First-principles data

formula, space group, case, method, result
L12 Fe3Pt, Pm-3m, "(111) surface, 4.2 Å film", WC, density of states within about 0.2 eV of the Fermi level 1.269 states/eV per atom; spin polarisation near the Fermi level -63.08 %; largest spin moment on one atom 2.709 μB
Mo1 N2 V1(10-10) surface, "P-3m1, No. 164", film thickness 4.8 Å, DFT (r2SCAN), density of states within about 0.2 eV of the Fermi level 0.474 states/eV per atom
Ca1 Si2, -, "(11-20) slab, ca. 12 Å thick, outermost calcium exchanged for lanthanum", PBEsol+D3(BJ), density of states within about 0.2 eV of the Fermi level 0.291 states/eV per atom
MnAu4, I4/m, "(110) surface, 13.7 Å film", DFT-PBEsol, density of states within about 0.2 eV of the Fermi level 0.382 states/eV per atom; spin polarisation near the Fermi level -24.96 %